Calculated properties

r²SCAN run on amorphous InGaZnO4, O atom (bonded to 1 In, 1 Ga and 2 Zn; 2.80 Å from the defect) at an O vacancy holding one H (charge -1; as H on metal; the missing O was bonded to 2 In and 1 Zn; nearest metals In at 2.0 Å, In at 2.1 Å, Zn at 2.4 Å, Ga at 2.8 Å and Ga at 2.9 Å) (remark: not checked against measurements; a learned potential made the glass; metals trap two of the electrons, and in HSE06 such forms are almost never as stable as charge +1; without the cell's charged background, about 0.2 eV higher per unit of positive charge; with the core hole its sign may differ) finished: initial-state oxygen 1s core-electron binding energy minus its mean value in the film without defects = -0.03 eV, O 1s binding energy shift without final-state effects, relative to the same atom in the absence of the defect = 0.02 eV